Simulation summary

Compound; System; Theory; Remark; Result
amorphous Si3N4 with 4.3 NH2 and 4.3 NH per nm²; reaction Ru(acac)2(CO)2 → Ru(acac)2(CO)* + CO (Ru(acac)2(CO)2 = bis(acetylacetonato)dicarbonylruthenium), 2.33 nm² cell; ωB97M-V//r²SCAN+rVV10; "r2SCAN+rVV10 missed its lab check on barriers; its edge-sharing tetrahedra may be unusually reactive; one patch of a glass that a learned potential made; the saddle may be that of another motion; the slab has a lower form"; "activation barrier (from the adsorbed state) 1.57 eV; transition-state energy (relative to the separated reactants) 0.39 eV"
bare Co(0001); "reaction HfCp2Cl2 → C10H9Cl2Hf* + H* (by C-H scission; HfCp2Cl2 = dichlorobis(cyclopentadienyl)hafnium), 0.84 nm² cell"; optB88-vdW//r²SCAN+rVV10; "r2SCAN+rVV10 missed its lab check on barriers; crowded by its periodic images; the adsorbed molecule has a nearly broken bond"; activation barrier (from the adsorbed state) 0.86 eV
bare W(110); "reaction Mo(NMe2)4 → Mo(NMe2)3* + NMe2* (Mo(NMe2)4 = tetrakis(dimethylamido)molybdenum) at a full inhibitor layer of aniline (bound by aniline → C6H6N* + ½ H2; 2.7 per nm²), less one molecule per cell,, 1.48 nm² cell"; r²SCAN+rVV10; "not checked against measurements; a higher saddle may lie on the way; its electronic state is in doubt"; activation barrier (from the adsorbed state) 1.05 eV
clean TiN (100) facet; "reaction C8H11O2Si* + H2 → C8H12O2Si + H* at a full inhibitor layer of trimethoxy(phenyl)silane (bound by SiPh(OMe)3 → SiC8H11O2* + CH3O*; 1.1 per nm²), cell footprint 1.78 nm²"; r²SCAN+rVV10; "this method missed its lab check on layers' densities and losses; its electronic state is in doubt; other bonds change too"; "activation barrier (from the adsorbed state) 2.17 eV; transition-state energy (relative to the separated reactants) 2.00 eV; reaction energy (from the separated reactants to the adsorbed products) 1.45 eV; desorption energy of the gaseous product 1.06 eV"
amorphous HfO2 with 6.7 F per nm²; reaction F* + MoOCl4 → Cl* + MoOFCl3, 1.19 nm² cell; rev-vdW-DF2//r²SCAN+rVV10; "r2SCAN+rVV10 missed its lab check on barriers; one patch of a glass that a learned potential made; the slab has a lower form"; "activation barrier (from the adsorbed state) 1.05 eV; transition-state energy (relative to the separated reactants) -0.23 eV"
chlorine-functionalized SiO2(101) in the α-cristobalite phase with 4.9 Cl per nm²; reaction Cl* + Hf(MeCp)2Me(OMe) → Me* + Hf(MeCp)2Cl(OMe) (Hf(MeCp)2Me(OMe) = methoxo(methyl)bis(methylcyclopentadienyl)hafnium), cell footprint 1.63 nm²; HSE06-D3(BJ)//r²SCAN+rVV10; "r2SCAN+rVV10 missed its lab check on barriers; a higher saddle may lie on the way"; "activation barrier (from the adsorbed state) 1.09 eV; transition-state energy (relative to the separated reactants) 0.34 eV"
Si(110) covered by a monolayer of hydrogen (one atom bound to each uppermost Si); reaction Si-H* + MoCl5 → Si-MoCl4* + HCl, cell footprint 1.25 nm²; HSE06-D3(BJ)//r²SCAN+rVV10; "r2SCAN+rVV10 missed its lab check on barriers; a spin crossing wasn't calculated; its electronic state is in doubt"; "activation barrier (from the adsorbed state) 0.62 eV; transition-state energy (relative to the separated reactants) 0.00 eV"
bare (111) face of copper; "reaction Co(iPr-amd)2 → C16H33CoN4* + H* (by C-H scission; Co(iPr-amd)2 = bis(N,N'-diisopropylacetamidinato)cobalt), cell footprint 1.48 nm²"; optB88-vdW//r²SCAN+rVV10; "r2SCAN+rVV10 missed its lab check on barriers; a lower, reacted state exists; the adsorbed molecule has a nearly broken bond"; activation barrier (from the adsorbed state) 0.94 eV
Ru(0001), with a quarter layer of O in hcp hollows (2×2); "reaction [C6H6N]* + MoCl5 → Cl* + [C6H6N]MoCl4* at a full inhibitor layer of aniline (bound by aniline → C6H6N* + ½ H2; 4.0 per nm²), 1.76 nm² cell"; optB88-vdW//r²SCAN+rVV10; "not checked against measurements; an unconfirmed saddle; the adsorbed precursor is ionized, so this holds only at about one per cell"; activation barrier (from the adsorbed state) 2.25 eV